DFT results

According to r²SCAN with HSE06 band edges, interstitial Cu in rhodium trifluoride (#167) (growth conditions giving the lowest defect formation energy) (remark: further charges may be stable) has a formation energy with Fermi level at valence band top (charge +1) of 0.83 eV.

According to r²SCAN with HSE06 band edges, a Zn vacancy defect in Mg₂N₂Zn (#139) (remark: further charges may be stable) has a transition level above valence band (+1/-1) of 1.25 eV and a transition level below conduction band (+1/-1) of 0.08 eV.

According to DFT (r2SCAN), an isolated Cu solute atom in S₄Sc₃ (#12) (remark: it replaces Sc; with a chemical potential of -2.62 eV for the replaced atom) has a heat of solution from its element of 1.00 eV.

According to DFT (r2SCAN), the (101̄0) facet of hexagonal GaO₃Y (#185) (top layer O, then YGaO, O and GaO3Y) has an outer atoms move out from slab middle (O) of -0.01 Å.

According to r²SCAN with HSE06 band edges, Ho on the Ca site in B₆CaO₁₈Sr₆Zr (#148) (remark: further charges may be stable) has an emission width at 300 K (hole capture at charge 0) of 0.79 eV.

At the r²SCAN+U level, the (100) facet of F₆HfV (#12) (top layer half a plane of F, then 2 F and HfV, from the bulk band edges) shows an electron affinity of 2.2 eV.

According to r²SCAN+rVV10 with HSE06 band edges, F on S's site in Ag2In2SeS3 (C2) (site 2b at 0 0.25 0.5, in the growth that favours it most) (remark: further charges may be stable) has a formation energy with Fermi level at valence band top (charge +1) of 0.34 eV and a formation energy with Fermi level at valence band top (charge -1) of 2.86 eV.

According to r²SCAN+rVV10 with HSE06 band edges, a P vacancy defect in Cs₂InP₂Rb (#72) (growth conditions giving the lowest defect formation energy) has a formation energy with Fermi level at valence band top (charge +3) of -0.06 eV, a formation energy with Fermi level at valence band top (charge +2) of -0.25 eV, a formation energy with Fermi level at valence band top (charge +1) of -0.05 eV, a formation energy with Fermi level at valence band top (charge 0) of 1.23 eV and a formation energy with Fermi level at valence band top (charge -1) of 3.15 eV.